According to optB88-vdW//rev-vdW-DF2, the reaction CF3C(O)2CHC(CF3)O* → CHC(CF3)O* + CF3C(O)O* on Rh(211) (remark: the same calculation in rev-vdW-DF2 missed its lab check) has an intrinsic activation energy of the surface step, from the adsorbed reactant of 0.41 eV. According to r2SCAN+rVV10, a (101) superlattice of rutile TiO2 and SiO2 (1 and 3 cation planes in turn, stress-free, space group P21) (remark: not checked against measurements) has a Si effective coordination number of 5.9, a greatest distance of any Si atom from its ideal site of 0.11 angstrom and a greatest distance of any O atom from its ideal site of 0.20 angstrom. At the rev-vdW-DF2 level, S on Ti's site in free-standing monolayer TiS3 shows a thermodynamically stable charge state with the Fermi level at mid-gap of 0.00 e. At the r2SCAN+rVV10 level, a parallel bilayer of boron phosphide on MoS2 sliding from AbA Bc to AbA Ca stacking (bottom-up stacking notation, uppercase anions, strained into a commensurate 1×1 cell) (remark: not checked against measurements; only one of the two stackings is stable, so it can't switch) shows an electrostatic potential step change (top − bottom, in vacuum) of -23.2 mV and a reversible 2D polarisation P⊥ (half the absolute change in perpendicular dipole moment per unit area) of 0.103 pC/m. According to LDA on PBEsol geometries, anti-site disordering in TiSi2 [Fddd] (long-range order parameter S = 0.74, with 1 fully ordered and 0 fully disordered) has a density of states at the Fermi level of 0.47 states/(eV atom) and a per-atom energy increase over the pristine crystal of 0.208 eV atom⁻¹. At the r2SCAN+rVV10 level, an unsupported (100) nanosheet comprising 6 cationic layers of antipolar Pbca-HfO2 (Miller indices referred to a 10.0 × 5.2 × 5.0 Å cell, under -1.5% biaxial strain, clean surfaces) (remark: not checked against measurements) shows a mean bond length in cation plane 1 from the higher-E_vac surface of 2.061 angstrom, a mean bond length in cation plane 2 from the higher-E_vac surface of 2.093 angstrom, a mean bond length in cation plane 3 from the higher-E_vac surface of 2.121 angstrom, a mean bond length in cation plane 4 from the higher-E_vac surface of 2.123 angstrom, a mean bond length in cation plane 5 from the higher-E_vac surface of 2.117 angstrom and a mean bond length in cation plane 6 from the higher-E_vac surface of 2.075 angstrom. According to r2SCAN on r2SCAN+rVV10 geometries, a surface Si atom (bonded to 3 Si, and to Si of the adsorbate; 0.3 Å below the adsorbate-free surface's top heavy atom) beside reacted SiH4 (split into SiH3 (on Si) and H (on Si)) on adsorbate-free Si(100) with buckled Si-Si dimers in a p(2×2) arrangement (adsorbed at a surface density of 0.85 × 10¹⁴ per cm²) (remark: other products may be lower) has a ground-state QTAIM charge of Si of -0.04 e and a Si Bader charge (core-hole state, incl. hole charge) of -1.50 e. According to GGA-PBEsol, rock salt ZnO with Cd on 4.17% of the cation sites (stress-free, one quasi-random Zn46Cd2O48 cell) (remark: not checked against measurements) has a lattice parameter a of 4.285 angstrom. According to r²SCAN, AlN (wurtzite), Be content 4.17% and Hf content 4.17% of cation sites (zero stress, one Al44Be2Hf2N48 special quasirandom structure (SQS)) has an open-circuit longitudinal sound velocity along the c axis of 10.19 km s⁻¹. At the LAK on r2SCAN geometries level, an O atom (bonded to 2 In and 1 Zn; 3.99 Å from the defect) at an O vacancy (charge +2; the missing O was bonded to 1 In, 1 Ga and 1 Zn; nearest metals Zn at 2.1 Å, In at 2.5 Å, Ga at 3.0 Å, Ga at 3.1 Å and Ga at 3.5 Å) in amorphous phase of InGaZnO4 (270 K/ps quench) (remark: such values missed their lab check; a learned potential made the glass) shows a ¹⁷O quadrupolar coupling constant C_Q of 4.71 MHz. At the r2SCAN+rVV10 level, the reaction Si (second layer) + Ge (top layer) → Si (top layer) + Ge (second layer) (direct exchange between the top two layers; the two bonded atoms swap places directly, with no adatom or vacancy to help) on hydrogen-passivated germanium (001) surface with 2×1 periodicity (2.56 nm² supercell) (remark: not checked against measurements) shows a reaction energy of -0.13 eV. According to r²SCAN, He bound to the N vacancy in TiN [Fm-3m] (He coordinated by 3 Ti and 3 N) has an energy quantum of the softest of the three localised helium vibrations with the host held fixed of 60 meV, an energy quantum of the second-highest of the three localised helium vibrations with the host held fixed of 60 meV and an energy of the highest of the three local vibrational modes of He in a frozen host lattice of 60 meV. According to HSE06 on r2SCAN geometries, an O atom (bonded to 3 Zn; 3.03 Å from the defect) at interstitial H (charge -1; as H on metal; nearest metals Zn at 1.7 Å, Zn at 1.8 Å, Ga at 2.2 Å, Zn at 2.9 Å and Zn at 3.1 Å) in amorphous multicomponent oxide with In, Ga and Zn cations in a mole ratio of 1:1:2 (remark: such values missed their lab check; a learned potential made the glass; usually not the lowest form at this charge; includes a lasting rearrangement of the glass) has a ¹⁷O quadrupolar coupling constant C_Q of 4.86 MHz. At the CCSD(T)//ωB97X-D3(BJ) level, the gas-phase dissociative ionization e⁻ + SbCl2(NMe2) → SbCl2⁺ + NMe2 + 2 e⁻ (remark: not checked against measurements) shows a reaction threshold energy from thermochemistry at 0 K of 10.76 eV. At the r2SCAN+rVV10 level, a rhombohedral-stacked MoSe2 bilayer in the AbA BcB configuration (-2% in-plane biaxial strain, sites labeled bottom to top, uppercase for anions and lowercase for cations) (remark: not checked against measurements) shows an energy of the valence band top at K measured from the vacuum level above of -5.489 eV, a proportion of the valence-band-edge state localised in layer 1 from the bottom of 0.00 %, a proportion of the valence-band-edge state localised in layer 2 from the bottom of 100 %, an E_CBM(0.55 Γ→K) − E_vac (top side) of -4.031 eV, a layer 1 contribution to the CBM (layers counted from the bottom) of 57 % and a layer 2 contribution to the CBM (layers counted from the bottom) of 43 %. According to LAK on r2SCAN geometries, InGaZnO4:B (R3m, 25% substitution on the Ga site, [B] = 3.1×10²¹ cm⁻³) (crystal with Ga and Zn in separate layers, periodic array of neutral dopants, at the undoped r2SCAN lattice, site symmetry 3m, no spin-orbit coupling) (remark: not checked against measurements) has a number of free charge carriers in the host bands per impurity atom of 0.00. At the RPBE//r2SCAN+rVV10 level, the reaction HfI3* + F* → Hf vacancy + HfFI3(g) at a top Hf atom (originally bonded to 6 F) on amorphous HfF4 (1.39 nm² cell) (remark: not checked against measurements; a state may be metastable; one site of one small amorphous model) shows a ΔE_des of the etch product of -0.49 eV. According to PBE0-D3(BJ)/SMD//B3LYP-D4, the solution-phase oxidation by HO2⁻ of the Si–Si linkage in Si(SiH3)(OH)F–SiH3 (a cluster mimicking silicon, with water as solvent) (3 extra explicit H2O, [etchant] = 1 M, multistep oxidation pathway) (remark: this method missed its lab check) has a G_rel of the reactant complex (RC) at 25 °C, with the infinitely separated reactants set to zero of -27.4 kJ mol⁻¹, a relative Gibbs free energy of TS1 (Si-O bond forming and 2 H transfers, 25 °C, separated reactants set to zero) of 16.1 kJ mol⁻¹, a Gibbs energy of the addition intermediate at 25 °C measured from the isolated reactants of -26.6 kJ mol⁻¹, a ΔG(TS2) vs. separated reactants (Si–O forming, Si–Si and O–O breaking, 25 °C) of -13.2 kJ mol⁻¹ and a relative Gibbs energy of the post-reaction complex (25 °C, separated reactants as zero) of -542.4 kJ mol⁻¹. At the HISS level, H_i near the SiO2/Si(001) interface in model 2 (7.3 Å into the Si from interface 1, bonded to 2 Si at charge +1, bonded to 1 Si at charge -1, Fermi level at the VBM of Si, against H2 molecules) (remark: one site in one model; its depth differs with its charge; not checked against measurements) shows an E_form(q = -1) of 2.82 eV. According to RPBE + a wind-force scattering model, the jump of one host Ta atom into a neighboring Ta vacancy in Ta2Si [I4/mcm] (2.94 Å jump with fractional vector -0.17, 0.17, 0.5) (remark: the same calculation in r2SCAN missed its lab check; the calculated sign isn't robust; its sign is often wrong in transition metals) has an electron-wind coefficient K = Z*_wind ρ for current along the jump (negative for a push along the electron flow) of 8 μΩ cm. At the PBEsol on r2SCAN+rVV10 geometries level, Y substituting for Hf paired with an O vacancy at the 180° domain wall on (100) in polar orthorhombic (Pca2₁) HfO2 (for a complex in the +1 charge state at (0.5, 0, 0.5) and (0.25, -0.25, 0.75) of the nonpolar parent cell, one per 51 Å² of wall, 3-fold oxygen site, tetragonal distortion unreversed, polar layers in registry) (remark: not checked against measurements; uncorrected for its images' field, which can attract the wall) shows an absolute energy difference between the two domains of 0.137 eV. According to PBEsol (partly with r2SCAN force constants) + T-matrix and Boltzmann transport, arsenic replacing gallium in corundum-type Ga2O3 (defect charge +2, concentration 1e20 cm⁻³, carrier-phonon scattering not included) (remark: the same calculation in r2SCAN missed its lab check on dopants that give free carriers; the defect's scattering is probably a little low) has an average phonon-defect scattering rate at 1.5 THz due to force-constant changes only of 0.51 ns⁻¹, an average phonon-defect scattering rate at 2 THz due to force-constant changes only of 2.1 ns⁻¹, an average phonon-defect scattering rate at 3 THz due to force-constant changes only of 24 ns⁻¹, an average phonon-defect scattering rate at 4 THz due to force-constant changes only of 55 ns⁻¹, an average phonon-defect scattering rate at 6 THz due to force-constant changes only of 54 ns⁻¹ and an average phonon-defect scattering rate at 8 THz due to force-constant changes only of 88 ns⁻¹. At the r²SCAN level, an In atom (with a share of the trapped electrons; neighbours O at 2.12, 2.15 and 2.16 Å; nearest metal In at 2.87 Å; 1.53 Å from the defect) at an O vacancy (charge 0; the missing O was bonded to 3 In; nearest metals In at 1.5 Å, In at 1.9 Å, In at 2.6 Å, In at 3.0 Å and In at 3.5 Å) in amorphous multicomponent oxide with In, Ga and Zn cations in a mole ratio of 10:1:1 (remark: a learned potential made the glass) shows a s-electron gain inside the atomic sphere vs. the same atom with no defect of 0.16. At the r2SCAN+rVV10//rev-vdW-DF2 level, the reaction cyclo[CCCHCHCH]* → CCHCHCHC* on Si-terminated Mo3Si(110) (remark: not checked against measurements) shows a reaction energy with each species adsorbed separately of 0.29 eV. At the CCSD(T)//ωB97X-D3(BJ) level, dissociative electron capture by gaseous CClBrI2 to give CClI2⁻ and atomic bromine (remark: not checked against measurements) shows a reaction threshold energy from thermochemistry at 0 K of -0.18 eV. According to PBEsol at r2SCAN's lattice, the hafnium–hydrogen complex (Hf(Al)–H(i)) in sapphire (Al2O3) (q = -2, point group C1) has a length of the defect's H-Al bond of 1.656 angstrom. According to B3LYP-D4/C-PCM with 12 explicit outer waters, [Ru(CH4N2O)(H2O)5]³⁺(aq) (octahedral, doublet, ligand bound by 1 carbonyl O; ligand, in any protonation state: urea) has a mean bond length from Ru to the ligand's carbonyl O of 2.022 Å, an average Ru–Ow bond distance of 2.063 angstrom, a hydrogen-bond number NHB (donor: solute, acceptor: outer waters) of 11 and a total number of HBs accepted from the outer solvating waters of 3. According to scalar-relativistic r2SCAN, an isolated pair of neutral S and Cu atoms (lowest electronic state found) has an energy separation of the two lowest-lying electronic configurations found at an internuclear distance of 0.45 Å of 0.41 eV, an energy separation of the two lowest-lying electronic configurations found at an internuclear distance of 0.5 Å of 0.91 eV, an energy separation of the two lowest-lying electronic configurations found at an internuclear distance of 1 Å of 0.46 eV, an energy separation of the two lowest-lying electronic configurations found at an internuclear distance of 1.1 Å of 0.14 eV, an energy separation of the two lowest-lying electronic configurations found at an internuclear distance of 1.2 Å of 0.58 eV and an energy separation of the two lowest-lying electronic configurations found at an internuclear distance of 1.3 Å of 0.89 eV. According to r2SCAN+rVV10, a short-circuited Mo(001)/Hf0.5Zr0.5O2(001)/Mo(001) capacitor with the film in the ferroelectric Pca2_1 phase (8 cation layers thick, ordered alloy, bcc Mo strained to match the film, abrupt interfaces, single domain, polarization referenced to cubic fluorite) (remark: not checked against measurements; the electrode is strained by up to 5.6%) has an out-of-plane electric field Ez inside the film (negative if antiparallel to P) of 1.5 MV/cm. According to RPBE-D3//r2SCAN+rVV10, Ge(100)-(2×1) with one H on each dimer atom and adsorbed SiH2I2 (adsorbed without dissociation, 0.78/nm²) (remark: not checked against measurements) has an E_ads (negative for stable adsorption) of -0.44 eV. According to PBEsol with a finer k-mesh on r2SCAN+rVV10 geometries, a metal-ferroelectric-metal stack of (001)-oriented P4mm PbTiO3 and Pt(001) electrodes at zero bias (17 cation planes thick, ending in TiO2, fcc Pt strained to fit the film, abrupt single-domain model, with Sn in place of all the outermost cations at its top interface, polarized toward the top interface) (remark: the same calculation in HSE06 missed its lab check; carriers spilled into the film in r2SCAN+rVV10, so barriers and fields reflect a pinned band edge, not the interface) has a Φn (P pointing away from the interface) of 1.00 eV, a Schottky barrier for electrons ΦBn (P toward the contact) of 2.05 eV, a hole barrier Φh at the interface with negative bound polarization charge of 0.74 eV and a p-type SBH (polarization into the interface) of -0.31 eV. According to rev-vdW-DF2, MoO(NH)Cl3* + H* → MoO(NH)Cl2* + HCl* on the Mo/N-terminated β-Mo2N(001) surface (remark: this method puts whole depositions too far uphill) has a reaction energy with each species adsorbed separately of 1.06 eV.